Simulation summary

We ran r²SCAN on C2/m β-Ga₂O₃ with 1.67% P substitution on the Ga sublattice (6.3×10²⁰ dopants/cm³) (periodic array of neutral dopants, site beside 4 O, at the undoped r2SCAN lattice, site symmetry m) (remark: not checked against measurements) and found that its a-axis strain for a fully relaxed cell is 0.483 %, its strain along the b axis on full cell relaxation is 0.060 %, its dopant-induced linear strain perpendicular to a and b, cell relaxed is 0.108 %, its dopant-induced linear strain normalized to dopant density is 3.42 Å^3 and its computed bandgap shift caused solely by the dopants' lattice strain is -0.052 eV.